## LaNi3PtGa6 [Amm2]
HSE06 hybrid DFT results
ΔH_f: -0.63 eV atom⁻¹

## monoclinic TaNb6Ru7 [C2/m]
PET-OMat-S (machine-learned potential) results
ΔH_f: -0.25 eV atom⁻¹

## tetragonal Ca5Bi2O2 [P4/mmm]
r2SCAN meta-GGA results
ΔH_f: -2.01 eV atom⁻¹

## cubic HfV2O7 [Pa-3]
r2SCAN meta-GGA results
ΔH_f: -2.92 eV atom⁻¹

## rhombohedral IrPdPtAgO6 [R3]
SevenNet-0 (machine-learned potential) results
ΔH_f: -0.38 eV atom⁻¹

## monoclinic Ge2BiSb3Se8 [Pm]
rev-vdW-DF2 results
ΔH_f: -0.27 eV atom⁻¹

## tetragonal ZrIr2Ni [P4/mmm]
optB88-vdW results
remark: doubtful: it includes the strain energy of another functional's geometry
ΔH_f: -0.67 eV atom⁻¹

## monoclinic TaMo3Se4S2Te2 [Cm]
rev-vdW-DF2 results
remark: doubtful: it includes the strain energy of another functional's geometry
ΔH_f: -0.65 eV atom⁻¹